DFT results

H-terminated Si(111) with 7.8 H per nm² replaced by Cl, one impact of a neutral 50 eV Ar atom, perpendicular incidence, path 1.72 Å from Cl lying 2.1 Å above the top and 1.72 Å from Si lying at the top itself, slab temperature 0 K, depths referenced to the highest host atom, positive downward | r2SCAN molecular dynamics (remark: one trajectory, not a mean) | kinetic energy of the projectile at t = 0.8 fs 50.02 eV | kinetic energy of the projectile at t = 5 fs 49.96 eV | kinetic energy of the projectile at t = 9.2 fs 49.37 eV | kinetic energy of the projectile at t = 13.5 fs 46.91 eV | kinetic energy of the projectile at t = 17.9 fs 42.12 eV | kinetic energy of the projectile at t = 22.5 fs 39.32 eV